Computed values

crystal	system	method	zero-point vibrational energy (ZPVE) correction to the adsorption energy of the reactant before it reacts [eV]	difference in zero-point energy between the product and the separated reactants (product minus reactants) [eV]
otherwise H-passivated Si(110) surface	reaction Ga(CH3)3(g) → Ga(CH3)2* + CH3* (dissociative adsorption) at two bonded surface atoms (bare Si and bare Si), 1.25 nm² cell	r²SCAN+rVV10	0.01	0.06